Within DD-PBE0, interstitial F in a-InGaZnO4 at a reduced density of 5.53 g/cm³ (site where it relaxes to a fluoride ion in the -1 charge state, F coordinated to Zn (2.00 Å) and In (2.06 Å), Fermi level at the CBM, relative to ½F2) (remark: a learned potential made the glass; not checked against measurements; one site in one model) is found to have an energy required to form the defect in charge state -1 of -4.43 eV. The aluminum-vacancy pair (Al_{Si}–V_{N}) in beta-Si3N4 (N site in a shell of 3 Si, mean radius 1.73 Å, charge states +2 and +1 with net moments of 0 μB and 1 μB respectively) was studied in HISS (remark: one charge is never the lowest (negative U); such barriers missed their lab check, and real ones can be far lower), where its nonradiative electron capture barrier in the Marcus approximation, charge state +2 before capture equals 0.79 eV, its classical thermal barrier for hole capture from the 1D configuration-coordinate model, starting charge state +1 equals 0.00 eV and its Marcus barrier for hole capture in charge state +1 equals 0.00 eV. aluminum substituting for silicon with added hydrogen close to the interface between SiO2 and Si(001) (3.6 angstroms inside the silicon from interface 1) was studied in HISS (remark: one site in one model; not checked against measurements), where its passivation reaction energy referenced to molecular H2 (EF at Si mid-gap, negative = exothermic) equals 0.07 eV. Within r²SCAN molecular dynamics, one impact of a neutral 25 eV Ar atom on hydroxylated monoclinic HfO2(-111), with 2.3 terminal OH and 2.3 bridging OH per nm², after adding 3.1 HF per nm² (polar angle 0°, aim 0.1 Å from highest Hf, trajectory clearing F at 0.3 Å above the top by 0.69 Å and Hf at 1.6 Å below the top by 0.10 Å, T_slab = 0 K, at F_max on the projectile) (remark: one trajectory, not a mean) is found to have an instantaneous force on the projectile of 24.5 eV/Å, a rNN(projectile–F) of 1.61 Å and a projectile depth coordinate measured from the host's highest atom (positive into the solid) of -1.51 Å. the gas-phase reaction MoCp2 + SiH(OSiH3)3 → MoH(Si(OSiH3)3)Cp2 (second reactant: a molecular model of a hydride; surface modeled: silica) was studied in PW6B95-D3(BJ)//ωB97X-D3(BJ) (remark: not checked against measurements), where its ΔHr(T = 298 K) equals -171.6 kJ mol⁻¹. Within r²SCAN, an In atom (bonded to 5 O; 3.78 Å from the defect) at an O vacancy (charge +2; the missing O was bonded to 4 In; nearest metals In at 2.2 Å, In at 2.4 Å, In at 2.7 Å, In at 2.8 Å and In at 3.5 Å) in a-InGaZnO (In:Ga:Zn = 10:1:1) (remark: not checked against measurements; a learned potential made the glass; without the cell's charged background, about 0.2 eV higher per unit of positive charge; with the core hole its sign may differ) is found to have an initial-state contribution to the In 1s binding energy shift from the average over In atoms in the defect-free film of -0.04 eV and a defect-induced initial-state shift in the In 1s binding energy of the same atom of -0.01 eV. Cl on O's site next to Na on Cu's site in Cu2O (space group Pn-3m) (charge +1) was studied in r²SCAN (remark: such values missed their lab check, which had only other elements), where its Cu 2p BE shift vs. defect-free bulk in the initial-state approximation (single atom 4.8 Å from the defect centre, higher-valued of 2 environments at this distance) equals 0.68 eV and its Cu 2p EB(defective) − EB(pristine) in the initial-state picture for an atom 5.9 Å from the defect centre equals 0.78 eV. Within CCSD(T) with measured sublimation enthalpies and rev-vdW-DF2's formation energy of the solid, the reaction WCl6(g) + 5 SiH2I2(g) → WSi2(s) + 3 SiCl2(g) + 10 HI(g) is found to have a ΔHr at 298 K of 4.66 eV. An O atom (bonded to 3 In; 3.07 Å from the defect) at an O vacancy (charge +2; the missing O was bonded to 3 In and 1 Zn; nearest metals Zn at 2.1 Å, In at 2.4 Å, In at 2.5 Å, In at 3.0 Å and Zn at 3.7 Å) in amorphous InZnO_x (In/Zn = 2/1) was studied in r²SCAN (remark: such values missed their lab check; a learned potential made the glass; includes a lasting rearrangement of the glass), where its ¹⁷O quadrupole coupling C_Q (eQV_zz/h) equals 3.81 MHz and its electric field gradient asymmetry parameter equals 0.38. The nearest metal to an H on metal at an O vacancy holding two H (charge 0) in amorphous GaZnO_x (Ga/Zn = 5/1) was studied in LAK ΔSCF on r²SCAN geometries (remark: not checked against measurements; a learned potential made the glass; some sites include a lasting rearrangement of the glass), where its mean Ga 2p binding-energy shift of the 6 sites coordinated by 4 O and 1 H, referenced to the mean for Ga in the defect-free film equals -0.23 eV. Within r²SCAN on HSE06 geometries, a substitutional osmium impurity at the aluminum site in AlN (charge -2, spin 3/2, about C3v symmetry, nucleus: Al with 4 N at 1.82 to 1.93 Å, 2.84 Å from the atom with the most spin, mean of 3 alike) is found to have an aluminum-27 nuclear quadrupole coupling eQV_zz/h of -6.01 MHz and a Voronoi spin population of the atom of 0.029 electrons. the scission of the Si-N bond of Si(NHSiH3)2(NH2)-NH2 (a Si3N4 model cluster) by H2F3⁻ in aqueous solution (3 additional explicit H₂O, etchant at 1 mol L⁻¹, associative reaction path) was studied in r²SCAN-D4/SMD//B3LYP-D4 (remark: this method missed its lab check; the change with temperature is unreliable; another path, with a much lower barrier, may be taken instead; a deeper minimum may come first, from which it would be higher; ωB97M-V's Si-N barriers are far below those from measured etch rates), where its log10 of the pseudo-first-order Eyring rate constant per bond in s⁻¹ at 80 °C and 1 mol/L etchant equals 9.5.